First-principles data

neighbouring Fe_Mo + O_S defect pair in a free-standing 2H-MoS2 monolayer by rev-vdW-DF2 → stable charge state at midgap Fermi level 0.00 e